Calculated properties

| Formula | Symmetry | System | Theory | Result |
|---|---|---|---|---|
| Ba2O6SrTe | #148 | small hole polaron | r2SCAN | EST 0.64 eV; energy level above the valence band maximum 1.95 eV; structural distortion energy ΔE_dist 1.31 eV; hopping barrier 0.22 eV |
| MgMoO4·H2O | #2 | small hole polaron | r2SCAN | EST 0.91 eV; energy level above the valence band maximum 3.12 eV; structural distortion energy ΔE_dist 2.21 eV |